Compound  Case  Theory  Remark  Result
Si-Si bond scission (Si cluster model: Si(OH)<sub>3</sub>-SiH<sub>3</sub>, etchant: HF + CH3COOH, solvent: water)  3 further explicit waters, etchant at 1 mol/L, its parts already together, associative path  ωB97M-V/C-PCM//B3LYP-D4  this method missed its lab check; the change with temperature is unreliable  decadic logarithm of the Eyring–Polanyi rate per bond in s⁻¹ at 80 °C with the pre-formed etchant complex at 1 mol dm⁻³ -0.2
GeH<sub>2</sub>(GeH<sub>3</sub>)-H oxidation at the Ge-H bond (Ge cluster model, oxidant: H<sub>2</sub>O<sub>2</sub>, solvent: water)  3 further explicit waters, etchant at 1 mol/L, one-step oxidation  r²SCAN-D4/SMD//B3LYP-D4  this method missed its lab check; the change with temperature is unreliable; B3LYP-D4 and ωB97M-V disagree, so the saddle may be misplaced; ωB97M-V's barriers for Ge and SiGe are far above those from measured etch rates  lg(k/s⁻¹) per bond from Eyring theory at 80 °C and c(etchant) = 1 mol/L -2.1